Formula, Case, Theory, Remark, Result
amorphous TeO2 network, "reaction Te-O + H2O → Te-OH + H-O of one molecule with one Te-O bond, single 2.13 Å bond picked for low TS energy, attacked Te 4-fold coordinated by O, leaving O 2-fold coordinated by Te, bond angle at that O 112°", transition-state theory on r²SCAN+rVV10, not checked against measurements; a learned potential made the glass; other bonds change too; a higher saddle may lie on the way; no tunnelling or back reaction, "log10 of the rate per bond in s⁻¹ (in equilibrium with the gas at 1 bar, 400 °C) 4.3; log10 of the rate per bond in s⁻¹ (in equilibrium with the gas at 1 bar, 900 °C) 4.5"
amorphous Hf2Si2O5N2 network, "reaction Si-O + HCl → Si-Cl + H-O of one molecule with one Si-O bond, for one 1.61 Å Si–O bond selected for low transition-state energy, attacked Si coordinated by 3 O and 1 N, leaving O by 2 Si, Si–O–Si angle 176°", transition-state theory on r²SCAN+rVV10, not checked against measurements; a learned potential made the glass; the search is unsure in glasses with a metal; the attacked bond doesn't fully break; a higher saddle may lie on the way; no tunnelling or back reaction, "log10 of the rate per bond in s⁻¹ (in equilibrium with the gas at 1 bar, 400 °C) -1.7; log10 of the rate per bond in s⁻¹ (in equilibrium with the gas at 1 bar, 900 °C) 1.3"
amorphous SrTiO3 network, "reaction Sr-O + H2 → Sr-H + H-O of one molecule with one Sr-O bond, site: one bond selected for low TS energy, length: 2.54 Å, attacked Sr neighbours: 7 O, leaving O neighbours: 1 Ti + 3 Sr, angles to the bond at O: 100°, 104°, 146°", transition-state theory on r²SCAN+rVV10, not checked against measurements; a learned potential made the glass; other bonds change too; the search is unsure in glasses with a metal; reducing the cations instead may be far more favourable; the attacked bond doesn't fully break; no tunnelling or back reaction, "log10 of the rate per bond in s⁻¹ (in equilibrium with the gas at 1 bar, 400 °C) 4.4; log10 of the rate per bond in s⁻¹ (in equilibrium with the gas at 1 bar, 900 °C) 5.4"
amorphous Ga2O3 network, "reaction Ga-O + NH3 → Ga-NH2 + H-O of one molecule with one Ga-O bond, attack at the Ga of one GaO6 unit, 2.01 Å bond taken as typical, leaving O shared by 3 Ga at 112° and 136° to this bond", transition-state theory on r²SCAN+rVV10, "not checked against measurements; a learned potential made the glass; other bonds change too; may be several orders of magnitude too high; the search is unsure in glasses with a metal; rough, as the saddle's unstable mode wasn't resolved; includes a lasting rearrangement of the glass; a higher saddle may lie on the way; no tunnelling or back reaction", "log10 of the rate per bond in s⁻¹ (in equilibrium with the gas at 1 bar, 25 °C) -31.5"
amorphous SiO2 (densified), "reaction Si-O + NH3 → Si-NH2 + H-O of one molecule with one Si-O bond, at a typical Si–O–Si linkage of 125°, breaking bond 1.62 Å, target Si bonded to 4 O, leaving O to 2 Si", transition-state theory on r²SCAN+rVV10, not checked against measurements; the glass is a bond-switching model; other bonds change too; a higher saddle may lie on the way; no tunnelling or back reaction, "log10 of the rate per bond in s⁻¹ (in equilibrium with the gas at 1 bar, 400 °C) -13.7; log10 of the rate per bond in s⁻¹ (in equilibrium with the gas at 1 bar, 900 °C) -5.8"
amorphous InGaZnO4 network, "reaction In-O + H2 → In-H + H-O of one molecule with one In-O bond, for one 2.09 Å bond chosen for a low-energy transition state, attacked In bonded to 5 O, leaving O bonded to 1 Zn and 2 In at 93° and 132° to that bond", transition-state theory on r²SCAN+rVV10, not checked against measurements; a learned potential made the glass; other bonds change too; may be several orders of magnitude too high; the search is unsure in glasses with a metal; reducing the cations instead may be far more favourable; includes a lasting rearrangement of the glass; no tunnelling or back reaction, "log10 of the rate per bond in s⁻¹ (in equilibrium with the gas at 1 bar, 25 °C) -3.4"
amorphous ZrSiO4 network, "reaction Si-O + H2 → Si-H + H-O of one molecule with one Si-O bond, for cleavage of one typical Si–O bond of length 1.67 Å, Si center bound to 4 O, departing O bound to 1 Si and 2 Zr, angles at O of 126° and 129° to the bond", transition-state theory on r²SCAN+rVV10, not checked against measurements; a learned potential made the glass; may be several orders of magnitude too high; the search is unsure in glasses with a metal; no tunnelling or back reaction, "log10 of the rate per bond in s⁻¹ (in equilibrium with the gas at 1 bar, 25 °C) -36.3"